DFT results

Formula	Functional	Remark	Result
single Pt adatom on Ru_1ML/Pt(111) (pseudomorphic)	r²SCAN+rVV10	not checked against measurements; the program warned about an electronic state; the slab's magnetism may be an artefact; the added element's arrangement is assumed	hopping diffusion barrier in the easiest direction 0.490 eV
a single Au adatom on Rh(111)	RPBE	the same calculation in r2SCAN+rVV10 missed its lab check on barriers	hopping diffusion barrier in the easiest direction 0.109 eV
isolated S adatom on clean wurtzite ZnO(10-10)	r²SCAN+rVV10	this method missed its lab check on barriers; assumes that the spin changes freely along the path	hopping diffusion barrier in the easiest direction 1.276 eV; hopping diffusion barrier in the second easiest direction 1.390 eV
Ge adatom/4H-SiC(0001):H (one H on each outermost Si)	r²SCAN+rVV10	this method missed its lab check on barriers; the adatom is metastable, as it's lower once it enters or rearranges the surface; it may sink or react before it hops; it has partly or wholly broken a bond of the surface; assumes that the spin changes freely along the path	hopping diffusion barrier in the easiest direction 0.939 eV
single N adatom on monolayer MoSe2	rev-vdW-DF2	the same calculation in r2SCAN+rVV10 missed its lab check on barriers; the adatom is metastable, as it's lower once it enters or rearranges the surface; it may sink or react before it hops	hopping diffusion barrier in the easiest direction 1.614 eV
single Ta adatom on bare CoSi2(111), ending in a Si-Co-Si trilayer	RPBE	the same calculation in r2SCAN+rVV10 missed its lab check on barriers	hopping diffusion barrier in the easiest direction 2.333 eV
a single Nb adatom on Re(0001)	r²SCAN+rVV10	this method missed its lab check on barriers	hopping diffusion barrier in the easiest direction 0.208 eV
single Ga adatom on monolayer WS2	HSE06//r²SCAN+rVV10	the same calculation in r2SCAN+rVV10 missed its lab check on barriers	hopping diffusion barrier in the easiest direction 0.074 eV
individual Mg atom on the (111) surface of Al	RPBE	the same calculation in r2SCAN+rVV10 missed its lab check on barriers	hopping diffusion barrier in the easiest direction 0.027 eV
a single Pt adatom on bare TaC(100)	rev-vdW-DF2	the same calculation in r2SCAN+rVV10 missed its lab check on barriers	hopping diffusion barrier in the easiest direction 0.372 eV
lone Ni adatom on 3% biaxially compressed Mo(110)	r²SCAN+rVV10	not checked against measurements	hopping diffusion barrier in the easiest direction 0.429 eV
a single Mg adatom on bare ZrN(100)	rev-vdW-DF2	the same calculation in r2SCAN+rVV10 missed its lab check on barriers; the program warned about an electronic state	hopping diffusion barrier in the easiest direction 0.361 eV
single cobalt adatom on Cu(111) whose surface layer is a quarter Ti	GGA-PBEsol	not checked against measurements; the adatom is metastable, as it's lower once it enters or rearranges the surface; functionals disagree on its spin; the added element's arrangement is assumed	hopping diffusion barrier in the easiest direction 0.577 eV; barrier for exchange with a surface atom 0.878 eV
a single S adatom on bare InAs(110)	rev-vdW-DF2	the same calculation in r2SCAN+rVV10 missed its lab check on barriers	hopping diffusion barrier in the easiest direction 0.819 eV; hopping diffusion barrier in the second easiest direction 0.857 eV
Co on Ru(0001)-supported pseudomorphic bilayer Mo (one adatom)	GGA-PBEsol	not checked against measurements; functionals disagree on its spin; the added element's arrangement is assumed	hopping diffusion barrier in the easiest direction 0.260 eV; hopping diffusion barrier in the second easiest direction 0.471 eV
lone Ag adatom on 3% biaxially compressed Ta(110)	r²SCAN+rVV10	not checked against measurements	hopping diffusion barrier in the easiest direction 0.270 eV